Ba/Ta co-doped orthorhombic Pbcn Hf<sub>0.5</sub>Zr<sub>0.5</sub>O<sub>2</sub> with 6.25% Ba and 12.5% Ta on the cation sites, no applied stress, one SQS realization with cell contents Hf<sub>13</sub>Zr<sub>13</sub>Ta<sub>4</sub>Ba<sub>2</sub>O<sub>64</sub> by PBEsol (remark: not checked against measurements) → shortest edge length of the pseudo-cubic unit cell 4.959 angstrom, middle pseudocubic lattice parameter 5.230 angstrom, longest pseudocubic lattice parameter 5.662 angstrom
bare (111)-oriented aluminum surface, ordered monolayer of the sulfonic acid C18H38O3S (R-SO3H → RSO3* + ½ H2, R = octadecyl), 1-molecule cell, 4.84 molecules/nm² by BEEF-vdW on rev-vdW-DF2 geometries (remark: not checked against measurements; a thicker slab binds a little more weakly) → ΔE<sub>rxn</sub> per molecule (vs uncoated surface + gas, negative if favourable) -2.75 eV